Computed values

Compound	Space group	Theory	Mass density [g cm⁻³]	Energy relative to the most stable decomposition products [meV/atom]	E_coh [eV atom⁻¹]
Ag2W2O7	P-1, no. 2	DFT-r2SCAN	7.78	17	5.51
La2NI2Br	Ibam, no. 72	DFT-r2SCAN	5.62	8	4.73